First-principles data

With r2SCAN+rVV10 shifted to the HSE06 gap, we obtain for C₁₈H₂₈N₂O₉ (C2, No. 5) a refractive index at long wavelengths of 1.66, an electronic permittivity of 2.76, a refractive index at 589 nm of 1.69, a birefringence at long wavelengths of 0.122, a birefringence at 589 nm of 0.134 and a Abbe number of 33.